Calculated properties

Ni(CH₂CHCH)* → Ni* + CH₂CHCH* on the Ni(111) surface | r2SCAN+rVV10//rev-vdW-DF2 (remark: this method puts whole depositions too far uphill) | ΔEr (each adsorbed species calculated separately): 0.14 eV
isolated neutral Sc–Pd atom pair, lowest-energy spin-unrestricted solution found | scalar-relativistic r2SCAN | ⟨S²⟩ value at R = 2 Å: 0.77
melt-quenched amorphous InGaZnO₄ (quench rate 3 K/ps), In atom (bonded to 4 O; to 5 O without the defect; 2.42 Å from the defect) at an O vacancy (charge 0; the missing O was bonded to 1 In, 1 Ga and 2 Zn; nearest metals Zn at 1.7 Å, Ga at 1.8 Å, Zn at 2.3 Å, In at 2.4 Å and Zn at 2.9 Å) | HSE06 on r2SCAN geometries (remark: such values missed their lab check, which had only other elements; a learned potential made the glass; the sign means little, as η is near 1) | ¹¹⁵In C_Q: 224 MHz
the gas-phase reaction Ga(OEt)3 + H2O → Ga(OH)(OEt)2 + EtOH | ωB97M-V//PBE0-D3(BJ) (remark: not checked against measurements) | reaction enthalpy ΔHr at T = 298 K: 0.8 kJ/mol | reaction free energy at 298 K and 1 bar: -9 kJ/mol | reaction free energy at 500 K and 1 bar: -18 kJ/mol | reaction free energy at 700 K and 1 bar: -28 kJ/mol
the gas-phase dissociation BF2(OH2) → BF(OH2) + F | PBE0-D3(BJ)//ωB97X-D3(BJ) (remark: not checked against measurements; a ligand is only loosely held, with no true bond) | dissociation energy at 0 K: 5.24 eV
NH₂ on clean Cu(111), molecular adsorbate, areal density 1.14 nm⁻² | rev-vdW-DF2 | shortest N-Cu bond length between adsorbate and surface: 1.98 Å
magnesium rhodium arsenide (MgRh₆As₄) in P-6m2, r2SCAN-optimized geometry | HSE06 + Boltzmann transport with a constant mean free path (remark: the same calculation in r2SCAN missed its lab check) | ordinary Hall coefficient R0 at 295 K in a weak field parallel to a (negative for electron-like carriers): 1.63 ×10⁻¹⁰ m³/C | normal Hall coefficient at 295 K in a weak magnetic field parallel to c (negative for n-type conduction): 8.50 ×10⁻¹⁰ m³/C | ordinary ⟨RH⟩ (295 K, B → 0, orientation average): 3.92 ×10⁻¹⁰ m³/C
cyclic surface species [C(C(CH)(CH₂))CCHC(CH₂)CHCH] on Ru(10-15) | rev-vdW-DF2 | net atoms-in-molecules (AIM) charge of the adsorbate: -1.34 e | work function shift on adsorption at 1 adsorbate per 1.69 nm²: -0.51 eV | maximum harmonic vibrational wavenumber of the adsorbate: 3081 cm-1
Al(CH₃)₂(a) → Al(CH₃)(a) + CH₃(a), RhAl(110), Al/Rh termination | RPBE//rev-vdW-DF2 | Ea from the adsorbed reactant: 0.25 eV
amorphous Si3N4 with 4.3 F and 4.3 NH per nm², inhibitor layer of aniline (bound by aniline → C6H6N* + H*, opening a bond of the surface), 1.16 nm² cell | HSE06-D3(BJ)//r2SCAN+rVV10 (remark: r2SCAN+rVV10 missed its lab check on layers' densities and losses; one patch of a glass that a learned potential made; the slab has a lower form; this layer may not form) | saturation packing density, limited by available sites or by a loss of over 0.8 eV in energy gain relative to the first molecule: 3.4 molecules per nm²
α-In₂Se₃-like monolayer Ga₂Se₃, ε_biaxial = +1%, optimised from a polar initial guess, 4-coordinated metal side down and 6-coordinated side up | r2SCAN+rVV10 (remark: not checked against measurements) | lattice parameter a: 3.814 Å | thickness d (outermost atomic plane to outermost atomic plane): 6.25 Å | height of the middle anion above the metals' mean: 0.365 Å | out-of-plane 2D polarization (positive upward): -11.11 pC/m | electrostatic potential difference (top vacuum minus bottom vacuum): -1.255 V | mean in-plane 2D stress (positive if tensile): 1.32 N/m
dehydrated amorphous SiO₂ with strained, exposed Si sites and 1.4 free OH/nm², N atom (bonded to 2 C and Si, and to Si of the surface) of intact adsorbed SiMe3(NEt2), 0.69 nm⁻² coverage | PBEsol ΔSCF on r2SCAN+rVV10 geometries (remark: its lab check passed, but had no case like this; one small patch, and a learned potential made the glass; the surface is metastable, as it has a lower form) | N 1s binding energy (referenced to the vacuum level of the adsorbate-free surface, calibrated to one measured line): 405.93 eV
the reaction MoO2(NH)Br2* → MoO2(NH)Br* + Br* on Mo/N-terminated β-Mo2N(001) | harmonic transition-state theory on optB88-vdW//rev-vdW-DF2 (remark: the same calculation in rev-vdW-DF2 missed its lab check on barriers) | log10 k_fwd (s⁻¹) at 200 °C: 12.6 | log10 k_fwd (s⁻¹) at 300 °C: 12.6 | log10 k_fwd (s⁻¹) at 400 °C: 12.6
HN(CH₃)₂ adsorbate on the Si termination of TiSi(210) (axis convention b < c < a) | r2SCAN+rVV10//rev-vdW-DF2 (remark: the same calculation in rev-vdW-DF2 missed its lab check) | adsorption energy ΔE_ads (exothermic negative): -1.50 eV | formation energy w.r.t. CH₄(g) + NH₃(g) + H₂(g): 0.61 eV
polar orthorhombic (Pca21) Hf0.5Zr0.5O2 with V on 12.5% of the cation sites and compensating vacancies on 3.12% of the cation sites, stress-free, one quasi-random Zr14Hf13V4O64 cell | LDA (remark: linear only in small fields) | mean static relative permittivity at constant strain: 28.1 | static relative permittivity εr along the long axis a at constant strain: 24.4 | static dielectric constant along b at fixed strain: 25.3 | εcc(0) at fixed strain, c being the polar axis: 34.5
an isolated pair of neutral H and Os atoms, lowest electronic state found, spin-unrestricted | scalar-relativistic r2SCAN | net unpaired electron count at an internuclear distance of 1.3 Å: 3